Calculated properties

| compound | space group | system | method | remark | result |
|---|---|---|---|---|---|
| In2NAs | P3m1 | (10-10) biaxial strain, ε = -3% | hybrid DFT (HSE06) | - | calculated energy gap 0.00 eV |
| Ba5In | P4/mmm | (100) biaxial strain, ε = -1.2% | r²SCAN+SOC | - | V/N 56.2 Å^3/atom |
| InAlO3 | R3m | biaxially strained by -3.6% in the (11-20) plane, cell otherwise fixed | DFT (r2SCAN) | - | calculated minimum direct band gap 3.704 eV |
| Cu2TiS3 | C2/m | fixed Cu2HfS3 cell | hybrid DFT (HSE06) | - | avg. NN distance rNN 2.275 Å; mean Ti-site bond distance (CN = 9) 2.656 Å |
| MgHg4S4Se | R3m | (0001) biaxial strain, ε = -0.8% | DFT (PBEsol) | - | lowest optical phonon frequency at Γ (imaginary shown as negative) 18.82 cm^-1 |
| KInMo2O8 | P-3m1 | - | DFT (PBEsol) | doubtful | effective mass of electrons 2.75 m₀ |
| Zr3C2S | P63/mmc | - | MACE-MPA-0 (machine-learned potential) | - | V/N 14.6 Å^3/atom |
| beta-V2O5 | P21/m | -1.2% uniaxial strain along [100] | HSE06+D3(BJ) | - | lowest optical phonon frequency at Γ (imaginary shown as negative) 100.0 cm^-1 |